According to AMSET without the carriers' screening of phonons (r2SCAN's bands fitted to HSE06's, with spin-orbit coupling), AuAgSiSe3 (space group #9) (temperature: 600, bands: hse06, carriers: electrons, doping: 19) has a Seebeck coefficient with 10¹⁹ electrons per cm³ at 600 K by AMSET of -390 μV/K, a peak power factor with electrons at 600 K by AMSET of 12.1 μW/(cm K²), a peak power factor with electrons at 600 K by AMSET along the best axis of 19.2 μW/(cm K²), a ratio of the best axis's peak power factor with electrons at 600 K by AMSET to the worst axis's at that doping of 2.4 and a peak figure of merit with electrons at 600 K for an assumed lattice of 0.53. According to r2SCAN+rVV10, Lu2AsTe (space group #166) has a spin polarisation of the current, negative for the minority spin of 0.00 %, a root-mean-square Fermi velocity of 6.98 10⁵ m/s, a lowest plasma frequency of any direction of 3.24 eV, a resistivity times mean free path of 19.6 10⁻¹⁶ Ω m², a resistivity times mean free path, along the best axis of 16.2 10⁻¹⁶ Ω m² and a resistivity times mean free path, along the worst axis of 33.2 10⁻¹⁶ Ω m². According to r²SCAN, Sn3AgCa3 (space group #12) has a formation energy of -0.67 eV/atom. At the r2SCAN+U level, Fe2LiF7 (space group #14) shows a density of 3.66 g/cm³ and an energy above competing phases of 5 meV/atom. According to r2SCAN+rVV10, the In3Te (10-17) surface (space group #166) has a surface energy of 0.49 J/m2. At the r²SCAN level, BeNiMn2 (space group #129) shows a mean linear thermal expansion at 300 K in the full quasi-harmonic approximation by r2SCAN of 12.6 10⁻⁶/K, a share of the positive part of the expansion at 300 K that modes with a negative Grüneisen parameter cancel, by r2SCAN of 0.00 % and a mismatch between 21 × 10⁻⁶/K and the mean linear thermal expansion at 300 K by r2SCAN of 8.6 10⁻⁶/K. According to HSE06, Be2BPN4 (space group #82) has a volume of 7.2 Å³/atom. At the r²SCAN level, Ag2CdGeS4 (space group I-42m) shows a shear modulus of 16 GPa and a Young's modulus of 45 GPa. According to linear response in r2SCAN, Ho4CSe3 (space group #65) has an electron-phonon coupling λ of 0.37. According to r²SCAN, ZnLi2S2 (space group #156) has a volume of 16.5 Å³/atom. At the r²SCAN level, TaMg3ON3 (space group #160) shows a density of 6.49 g/cm³, an energy above competing phases of 54 meV/atom and a cohesive energy of 5.47 eV/atom. According to r²SCAN, the (110) surface of Ba2Re2O9 (space group Pnma) has an ionization energy of 6.32 eV. At the r²SCAN level, CoReTb (space group #63) shows a shear modulus of 55 GPa and a Young's modulus of 146 GPa. According to perturbation theory (r2SCAN), ordered Sn0.4Ge0.6Te (space group #160) (temperature: 600, bands: hse06, carriers: electrons, doping: 19) has an electronic permittivity, as AMSET was given it of 40.6. According to r²SCAN, KSnSb (space group P63mc) has an electronic permittivity by r2SCAN of 9.82. According to r²SCAN, half-Heusler ScNiSb (space group F-43m) has a shear modulus of 74 GPa and a Young's modulus of 183 GPa.